DFT results

According to r²SCAN, Sc<sub>2</sub>Cu<sub>2</sub>Si<sub>3</sub> (space group Cmcm) has a bulk modulus of 125 GPa.

According to r²SCAN, V<sub>3</sub>Cr<sub>3</sub>GaGe (space group Ia-3) has a formation energy of -0.2 eV/atom.

At the r²SCAN level, Cs<sub>3</sub>VO<sub>4</sub> (space group Pnma) shows a formation energy of -2.4 eV/atom.

At the r²SCAN level, ZnB4S7 (space group No. 5) shows an electronic permittivity by r2SCAN of 6.53.

According to r²SCAN, SrZn3Al2 (space group P6/mmm) has a computed band gap of 0.0 eV.

According to r²SCAN, Cu<sub>5</sub>S<sub>2</sub>Cl<sub>3</sub> (space group P3m1) has a width of the clear window above the lowest plasmon of 0.75 eV, a width of the hyperbolic range of photon energy of 0.20 eV, a chroma C* of 6, a lightness L* of 30, a redness a* of -4 and a yellowness b* of -4.

At the r²SCAN level, LuNiSi<sub>3</sub> (space group Cmmm) shows a formation energy of -0.7 eV/atom.

At the r²SCAN level, TiMo<sub>2</sub>C<sub>2</sub> (space group R-3m) shows a resistivity at 300 K of 24 μΩ cm.

According to r2SCAN+rVV10, Mg2PtAuSnSb (space group R3m) has a bulk modulus of 94 GPa.

At the optB86b-vdW level, Ba16CuZn3Ga4N16 (space group Imm2) shows a volume of 22 Å³/atom.

At the r2SCAN0, of the electrons alone, at long wavelengths level, Na<sub>2</sub>HfF<sub>6</sub> (space group P-3m1) shows a birefringence of 0.004 and a refractive index of 1.371.

According to r²SCAN, the (01-12) surface of Cs2TlIBr2 (space group P-3m1) has an ionization potential of 5.6 eV.

At the r²SCAN level, Pt<sub>3</sub>SeS<sub>2</sub> (space group C2/c) shows a density of 10.26 g/cm³, an energy above competing phases of 29 meV/atom and a cohesive energy of 4.71 eV/atom.

At the r2SCAN+rVV10 level, HgB<sub>2</sub>S<sub>2</sub> (space group P-3m1) shows a volume of 16 Å³/atom.

At the GGA-PBEsol level, LaCuO<sub>2</sub> (space group P6<sub>3</sub>/mmc) shows a mean linear thermal expansion at 300 K in the full quasi-harmonic approximation by PBEsol of 3.1 10⁻⁶/K and a share of the positive part of the expansion at 300 K that modes with a negative Grüneisen parameter cancel, by PBEsol of 51 %.

At the r2SCAN+U level, YTiO<sub>3</sub> (space group P2<sub>1</sub>) shows a computed least direct gap of 1.28 eV. Experiment gives YTiO3 (Pnma) a band gap of 1.0 eV (Mott gap, approximate).